Computed values

Pb2ZrNbO6 (space group P4/m, tetragonal) was studied in revTPSS (remark: doubtful: it includes the strain energy of another functional's geometry), where its enthalpy of formation equals -2.19 eV atom⁻¹.
Within DFT (PBEsol), TiS2 (space group P4_2/mnm, tetragonal) is found to have an enthalpy of formation of -1.24 eV atom⁻¹. Measurements on TiS2 (P-3m1) find a formation enthalpy of -407.1 kJ/mol (298 K).
W6Mo (space group C2/m, monoclinic) was studied in DFT (PBEsol), where its enthalpy of formation equals 0.00 eV atom⁻¹.
Nb4Si3C (space group Pm-3m, cubic) was studied in DFT (PBE), where its enthalpy of formation equals -0.05 eV atom⁻¹.
V3IrO8 (space group P2/m) was studied in DFT (LDA), where its enthalpy of formation equals -2.30 eV atom⁻¹.
Within rev-vdW-DF2, MoPI (space group P63mc) is found to have an enthalpy of formation of -0.14 eV atom⁻¹.
Ta5Nb2C7 (space group C2/m, monoclinic) was studied in DFT (PBEsol), where its enthalpy of formation equals -0.67 eV atom⁻¹.
Ga2AlN2P (space group Cm) was studied in DFT (PBE), where its enthalpy of formation equals -0.45 eV atom⁻¹.
RuCo5 (space group C2/m, monoclinic) was studied in PET-OMat-S (machine-learned potential), where its enthalpy of formation equals 0.11 eV atom⁻¹.
rhombohedral LaAlO3 (space group R-3c, rhombohedral) was studied in DFT (PBE) (remark: doubtful: it includes the strain energy of another functional's geometry), where its enthalpy of formation equals -3.27 eV atom⁻¹. When it is measured, the formation enthalpy is -3588 kJ/mol for La2Al2O6 (298 K).
Within DFT (PBEsol), ordered AgBr0.25Cl0.75 (space group Pm-3m, cubic) (remark: doubtful: it includes the strain energy of another functional's geometry) is found to have an enthalpy of formation of -0.39 eV atom⁻¹.
TaMoN2 (space group P-3m1, trigonal) was studied in PET-OMAD-S (machine-learned potential), where its enthalpy of formation equals -0.90 eV atom⁻¹.